Task: estimate the r2SCAN+rVV10 with HSE06 band edges result for the R-3m Ba3Nb2O8(0001)/P6_3/mmc WSe2(0001) heterointerface.
Answer: valence band offset Ev(film) − Ev(substrate) -0.535 eV and conduction band offset Ec(film) − Ec(substrate) 4.24 eV

Task: estimate the r2SCAN+rVV10 with HSE06 band edges result for Im-3m Fe(111) on P21/c BaO2H2(001) (remark: this method failed a lab check: a barrier's change between two metals on one substrate).
Answer: electron injection barrier 1.81 eV and hole injection barrier 4.67 eV

Q: What does r2SCAN+rVV10 give for P2_1/c La2Si2O7(011) on a Pna2_1 MgGeN2(010) substrate?
A: The ideal work of separation is 1.30 J m-2, the shortest film–substrate distance is 1.98 Å and the interfacial dipole shift is -2.68 eV.

Task: estimate the r2SCAN+rVV10 with HSE06 band edges result for MoTe2 on MoTeS.
Answer: conduction band offset Ec(top layer) − Ec(bottom layer) 0.881 eV

Q: What does r2SCAN+rVV10 with HSE06 band edges give for the R-3 Mo3Te4(10-11)/Pmc2_1 AlGaN2(010) [wurtzite (10-10)] contact (remark: this method failed a lab check: a barrier's change between two metals on one substrate)?
A: The electron injection barrier is 2.63 eV and the hole injection barrier is 1.76 eV.

Task: estimate the r2SCAN+rVV10 with HSE06 band edges result for the BN/ZrS3 vdW heterojunction.
Answer: conduction band offset Ec(top layer) − Ec(bottom layer) 3.58 eV

Q: What does r2SCAN+rVV10 give for Fm-3m TiN(100) on a Pnma Tl2BeF4(001) substrate?
A: The shortest film–substrate distance is 2.14 Å and the interfacial dipole shift is 0.147 eV.

Q: What does r2SCAN+rVV10 give for Fm-3m Pt(100) on a P-3m1 Ag2BaS2(10-11) substrate, lattice match 2 (remark: this method failed a lab check: work of separation)?
A: The ideal work of separation is 1.72 J m-2.